* amorphous InGaZn4O7 with an amorphous HfO2 overlayer, Hf atom (bonded to 5 O at 2.02 to 2.31 Å and 1 Ga at 3.13 Å; 2.0 Å from the defect's centre; 0.3 Å into the amorphous HfO2 from the interface) at an O vacancy (charge 0; 0.6 Å into the amorphous InGaZn4O7 from the interface) in a stack: PBEsol ΔSCF on HSE06 geometries (remark: atoms' shifts narrowly missed their lab check; one small model of the interface; the frozen core made Hf's shifts 21% too large in test molecules) Hf 4f chemical shift from the average binding energy in the bulk-like region of the amorphous HfO2 in the absence of the defect 0.01 eV, initial-state (IS) core-level shift ΔE_IS of Hf 4f, with the mean binding energy inside the defect-free amorphous HfO2 taken as zero 0.29 eV, core-hole screening part of the hafnium 4f XPS peak shift from the mean position inside the defect-free amorphous HfO2 layer -0.28 eV
* HfO2/SiO2/Si(001), Hf atom (bonded to 6 O at 2.06 to 2.30 Å and 1 Hf at 3.82 Å; 2.0 Å from the defect's centre; 2.2 Å into the amorphous HfO2 from the SiO2/HfO2 interface nearest the channel's upper face) at an O vacancy (charge 0; 1.1 Å into the amorphous HfO2 from the SiO2/HfO2 interface nearest the channel's upper face) in a stack: HSE06 ΔSCF (remark: atoms' shifts narrowly missed their lab check; one small model of the interface; a final state kept from drawing electrons into an empty level; the frozen core made Hf's shifts 21% too large in test molecules) Hf 4f chemical shift from the average binding energy in the bulk-like region of the amorphous HfO2 in the absence of the defect -0.73 eV
* amorphous HfO2 on amorphous In2O3, Hf atom (bonded to 5 O at 2.03 to 2.37 Å and 1 N at 2.12 Å; bonded to the added N; 0.5 Å into the amorphous HfO2 from the interface) at an O vacancy with added N (charge -1; at the interface) in a stack: HSE06 ΔSCF (remark: atoms' shifts narrowly missed their lab check; one small model of the interface; the frozen core made Hf's shifts 21% too large in test molecules) Hf 4f BE shift vs. the same atom without the defect -0.66 eV
* orthorhombic-phase (100) Hf0.5Zr0.5O2 on top of a-SiO2, Hf atom (bonded to 6 O at 2.02 to 2.16 Å; 2.4 Å from the defect's centre; 3.9 Å into the orthorhombic Hf0.5Zr0.5O2 from the interface) at an O vacancy (charge +2; 4.5 Å into the orthorhombic Hf0.5Zr0.5O2 from the interface) in a stack: HSE06 ΔSCF (remark: atoms' shifts narrowly missed their lab check; one small model of the interface; the alloy is an ordered stand-in; includes a wider rearrangement of the stack; the frozen core made Hf's shifts 21% too large in test molecules) Hf 4f BE shift vs. the same atom without the defect 0.41 eV
* A-La2O3, vacancy–hafnium complex (V_{La}–Hf_{La}), charge 0, on the O site with 4 La at 2.37 to 2.45 Å, atom: Hf with 6 O at 2.04 to 2.23 Å, part of the defect: HSE06 ΔSCF on r2SCAN geometries (remark: such values missed their lab check, which had only other elements; the frozen core may make Hf's shifts 10 to 20% too large) Hf 4f core-level binding energy shift relative to substitutional Hf on the La site in charge state +1 -0.15 eV
* amorphous HfO2 between Ti3AlC(001) electrodes, Hf atom (bonded to 6 O at 2.00 to 2.30 Å; bonded to the added O; 2.7 Å into the amorphous HfO2 from the electrode's outer plane) at interstitial O (1.8 Å into the amorphous HfO2 from the electrode's outer plane) in a stack: LAK ΔSCF on r2SCAN geometries (remark: atoms' shifts narrowly missed their lab check; one small model of the interface; the stack's own moments are left out; without the defect, a final state screened by an electron from the metal, up to 1 eV under the poorly screened one; a final state screened by an electron from the metal, up to 1 eV under the poorly screened one; the frozen core made Hf's shifts 21% too large in test molecules) Hf 4f BE shift vs. the same atom without the defect 0.51 eV
* monoclinic HfO2 (space group P21/c), S on O's site next to Y on Hf's site, charge -1, on the O site with 3 Hf at 2.04 to 2.14 Å, atom: Hf with 6 O at 2.05 to 2.28 Å and 1 S at 2.38 Å, 2.4 Å from the defect: r2SCAN ΔSCF (remark: such values missed their lab check, which had only other elements; the frozen core may make Hf's shifts 10 to 20% too large) Hf 4f core-level binding energy shift from the defect-free crystal -0.48 eV, initial-state component of the hafnium 4f XPS chemical shift, referenced to the defect-free host -0.30 eV, ΔE_B(Hf 4f) due to final-state effects (vs. the pristine host) -0.18 eV